[hybrid DFT (HSE06)] N_O defect in amorphous InGaZnO₄, 4-site average, replaced O surrounded by 3 In and 1 Zn (remark: a learned potential made the glass; not checked against measurements, and a related check on crystals missed; a single hole may be bound too weakly): donor level (1+/0) below Ec = 1.59 eV, acceptor level (0/1-) below Ec = 1.11 eV, donor level (1+/0) above Ev = 0.92 eV, acceptor level (0/1-) above Ev = 1.41 eV
[HISS] N occupying the oxygen site in amorphous 1:4:1 In-Ga-Zn oxide, on a fourfold-coordinated O site with Ga (1.82, 2.03, 2.18 Å) and In (2.34 Å) neighbors in the pristine host (remark: a learned potential made the glass; not checked against measurements, and a related check on crystals missed; one site in one model): transition level (1+/1-) below Ec = 1.90 eV, transition level (1+/1-) above Ev = 2.17 eV